DFT results

Formula & Symmetry & System & Functional & Remark & Energy of the lowest plasmon for the best-conducting or the mean polarisation [eV] \\
\hline
SrGa3Si & I4mm & wavelength: 800, thickness: 10 & PBE, for the best-conducting or the mean polarisation & - & 12.61 \\
Y6Se5 & C2/m & - & r2SCAN, for the best-conducting or the mean polarisation & - & 12.39 \\
Cu$_4$Li$_3$S$_4$ & P2/m, no. 10 & - & r2SCAN+rVV10, for the best-conducting or the mean polarisation & - & 1.65 \\
Ga$_4$NiLu & Cmcm, no. 63 & - & r2SCAN, for the best-conducting or the mean polarisation & - & 14.83 \\
ZrHSe & P-6m2, no. 187 & - & r2SCAN+rVV10, for the best-conducting or the mean polarisation & above a zero of ε1 at 2.30 eV that is too damped to count & 3.22 \\
mercury monoxide & I4/mmm, no. 139 & - & r2SCAN+rVV10, for the best-conducting or the mean polarisation & - & 0.93 \\
BiBaRa & I4/mmm, no. 139 & wavelength: 633, thickness: 10 & r2SCAN+rVV10, for the best-conducting or the mean polarisation & above a zero of ε1 at 0.59 eV that is too damped to count & 8.70 \\
GaZnLi & Imm2, no. 44 & wavelength: 300, thickness: 10 & PBEsol, for the best-conducting or the mean polarisation & - & 12.80 \\